Computed values

Sn₃GeSi₁₀ (Cm), silicon-site gallium (site 9 of 10), site fraction 1/50 | r2SCAN | density of states within about 0.4 eV of the Fermi level 0.056 states/eV per atom
B-V₂O₅ (C2/c), vanadium-site rhodium, site fraction 1/8 | HSE06 | calculated gap between filled and empty levels 1.188 eV | net spin moment of the cell 2 μB | largest spin moment on one atom 0.909 μB
Pb₂MgSSe₂ (P3m1) | HSE06 | calculated band gap 0.82 eV
CuMn₂As₂O₈ (P1̄) | PET-OMat-S (machine-learned potential) | volume 13.5 Å³ per atom